Simulation summary

Within DFT-r2SCAN, CsTaAs2O8 (C2/m) is found to have a 50th-percentile optical transition energy of 9.543 eV.

4H-ZnS (P63mc) was studied in v2-sregTM, where its 50th-percentile optical transition energy equals 6.390 eV.

Cu2AlBS4 (Fmm2) was studied in DFT-HSE06, where its 50th-percentile optical transition energy equals 7.572 eV and its total energy with respect to the I-4-ordered phase equals 43.36 meV atom⁻¹.

Sn3GeTe4 (P2/c) (-1.5% uniaxial strain along [001]) was studied in mBJ, where its 50th-percentile optical transition energy equals 1.629 eV.

Within DFT (LDA), Ca3SrPo4 (Pm-3m) is found to have a 50th-percentile optical transition energy of 4.024 eV.

Within SCAN, PbSe (I4/mmm) is found to have a 50th-percentile optical transition energy of 2.914 eV.

Within mTASK, CsPbI3 (Cmcm) is found to have a 50th-percentile optical transition energy of 6.341 eV.

Within r²SCAN-L, cubic antiperovskite Ca3GeO (Pm-3m) (pressure: 3 GPa) is found to have a 50th-percentile optical transition energy of 2.197 eV.

spinel Ge3N4 (ε_biax = -0.8% in the (110) plane) was studied in mBJ, where its 50th-percentile optical transition energy equals 9.570 eV.

Within DFT-r2SCAN, BiF3 (P63/mmc) (pressure: 2.5 GPa) is found to have a 50th-percentile optical transition energy of 8.383 eV.

GaAgO2 (Pna21) (ε_biax = +1% in the (100) plane) was studied in DFT-PBEsol, where its 50th-percentile optical transition energy equals 4.088 eV, its strain energy equals 1.226 meV atom⁻¹ and its direction-averaged in-plane stress σip (positive for tension) equals 1.571 GPa.

Within TASK, SrO (P63/mmc) (ε_biax = +2% in the (11-20) plane) is found to have a 50th-percentile optical transition energy of 10.47 eV.